Task: estimate the WC result for Ba1 Ca1 O6 Sn1 Ti1 (F-43m) (remark: doubtful).
Answer: orientationally averaged effective hole mass (harmonic average) 1.101 m₀

Q: What does SG4 give for Sr2NaO2Br (R-3m) (remark: doubtful)?
A: The orientationally averaged effective hole mass (harmonic average) is 4.411 m₀.

Task: estimate the rVV10 result for As3 Sc1 Se2 Te4 (R3m).
Answer: orientationally averaged effective hole mass (harmonic average) 0.327 m₀

Q: What does HISS give for Br5 Fr2 Mo1 O1 (I4mm)?
A: The orientationally averaged effective hole mass (harmonic average) is 1.298 m₀, the G_VRH is 4.70 GPa, the polycrystalline Young's modulus (Hill) is 11.91 GPa, the C11 is 13.87 GPa, the C12 is 4.17 GPa and the C13 is 6.53 GPa.